Simulation summary

At the DFT-r2SCAN level, hexagonal SnAlV4C2 [P-6m2] shows an average Bader charge of V of 1.13 e, an average Bader charge of Al of -0.30 e, an average Bader charge of Sn of -0.61 e and an average Bader charge of C of -1.81 e.
At the r2SCAN+rVV10 level, La2AuTe [Cmcm] shows an average Bader charge of La of 1.49 e, an average Bader charge of Au of -1.57 e and an average Bader charge of Te of -1.41 e.
At the DFT-r2SCAN level, ErPtIn [P-62m] shows an average Bader charge of Er of 1.66 e, an average Bader charge of Pt of -1.78 e and an average Bader charge of In of 0.12 e.
At the DFT-r2SCAN level, tetragonal Ga3AgPt4Ca2 [P-4m2] shows an average Bader charge of Ca of 1.46 e, an average Bader charge of Pt of -1.08 e, an average Bader charge of Ag of -0.08 e and an average Bader charge of Ga of 0.50 e.